DFT results

According to HSE, an O vacancy holding one H in amorphous InGaZnO4 (mean over sites, Fermi level at the conduction band minimum, against ½O2 and ½H2) (remark: a learned potential made the glass; not checked against measurements) has a formation energy (charge +1) of 3.10 eV.

According to HSE, an O vacancy near the interface of SiO2 on Si(110) (4.7 Å into the amorphous SiO2 from interface 2, at a site bonded to 2 Si, Fermi level at the VBM of Si, against O2 molecules) (remark: one site in one model; not checked against measurements) has a formation energy (charge +2) of 6.99 eV, a formation energy (charge +1) of 7.59 eV and a formation energy (charge 0) of 5.09 eV.

At the HSE level, interstitial O in amorphous In-Ga-Zn-O with an In:Ga:Zn atomic ratio of 5:1:3 (Fermi energy at the conduction band edge, ½O$_{2}$ reference, site relaxing to an O–O peroxide dimer in the 0 charge state, with Zn at 1.97 Å and In at 2.35 Å on one end, two In at 2.11 and 2.16 Å on the other) (remark: a learned potential made the glass; not checked against measurements, and a related check on crystals missed; a single hole may be bound too weakly; one site in one model) shows a formation energy (charge -1) of 0.81 eV.

According to HSE, O_i in a-In-Ga-O (In:Ga = 3:1) (at a site where it rests at charge 0 as a peroxide ion, with O bonded to Ga at 2.03 Å, Ga at 2.03 Å, In at 2.22 Å, and O bonded to In at 2.25 Å, In at 2.29 Å, Fermi level at the conduction band minimum, against ½O2) (remark: a learned potential made the glass; not checked against measurements, and a related check on crystals missed; a single hole may be bound too weakly; one site in one model) has a formation energy (charge -1) of 0.76 eV.

At the r²SCAN+rVV10//rev-vdW-DF2 level, Ta(CH$_{3}$OH)(CH$_{3}$O)$_{2}$N adsorbed on the N-terminated (10-11) surface of ε-TaN (remark: the same calculation in rev-vdW-DF2 missed its lab check) shows a formation energy (against Ta(s), CH4(g), H2O(g), NH3(g) and H2(g)) of -2.75 eV.

At the HISS level, nitrogen vacancy (V_N) in the vicinity of the Si$_{4}$O$_{5}$N$_{2}$/Si(001) interface (a-Si$_{4}$O$_{5}$N$_{2}$, 3.7 Å from interface 2, 3-Si-bonded site, E$_{F}$ at Si VBM, chemical potential from the N$_{2}$ molecule) (remark: one site in one model; the defect moves or rebonds away from this site; not checked against measurements) shows a formation energy (charge +1) of 3.36 eV.

At the rev-vdW-DF2 level, cyclo[CCCH2CHCHCCH2CH] adsorbed on Rh(111) (remark: this method missed its lab check) shows a formation energy (against CH4(g) and H2(g)) of 7.53 eV.

At the rev-vdW-DF2 level, MoH2Cp adsorbed on Mo/N-terminated β-Mo2N(001) (remark: this method missed its lab check) shows a formation energy (against Mo(s), CH4(g) and H2(g)) of 3.68 eV.

At the RPBE//rev-vdW-DF2 level, SiH3SiH2 adsorbed on Si-terminated C54-TiSi2(111) precovered with 10.3 Cl per nm² (1.36 nm² cell) (remark: the same calculation in rev-vdW-DF2 missed its lab check on clean surfaces; the surface itself rearranges; the layer rearranges into a higher form than its reference, and a lower one may exist; the layer has a lower arrangement that the search missed; may include a further rebuilding of the surface) shows a formation energy (against SiH4(g) and H2(g)) of 0.88 eV and a change in adsorption energy from the clean surface (positive if weaker) of 0.75 eV.

At the DD-PBE0 level, F on O's site in amorphous In-Ga-Zn oxide (In:Ga:Zn = 1:3:6) (at an O site originally bonded to Ga at 1.79 Å, Zn at 1.90 Å, Zn at 2.00 Å, Fermi level at the conduction band minimum, against ½F2 and ½O2) (remark: a learned potential made the glass; not checked against measurements; one site in one model; a lower form of another sort isn't counted) shows a formation energy (charge +1) of 0.10 eV.

According to rev-vdW-DF2, Ru(10-15) with adsorbed CH$_{3}$CHNHCH$_{3}$ (remark: this method missed its lab check) has a formation energy (against CH4(g), NH3(g) and H2(g)) of 0.89 eV.

According to HSE, nitrogen substituting for oxygen in amorphous indium zinc oxide with In:Zn = 1:2 (O site, pre-defect bonds 2.02/2.04 Å to Zn and 2.09/2.16 Å to In, E$_{F}$ = E$_{C}$, vs. ½N$_{2}$ and ½O$_{2}$) (remark: a learned potential made the glass; not checked against measurements, and a related check on crystals missed; a single hole may be bound too weakly; one site in one model) has a formation energy (charge 0) of 4.86 eV.